Computed values

| Crystal | Space group | Functional | Result |
|---|---|---|---|
| NbCo2Rh5 | P4/mmm | DFT-r2SCAN | formation energy -0.2 eV per atom |
| monoclinic yttrium tritelluride (YTe3) | P21/m, No. 11 | DFT-PBE | net magnetic moment 0.0 μB per atom |
| NaBiMo2O8 | I-4 | DFT-r2SCAN | calculated band gap 2.9 eV |
| CoZnGe | Pnma | DFT-r2SCAN | shear modulus 39 GPa; Young's modulus 107 GPa |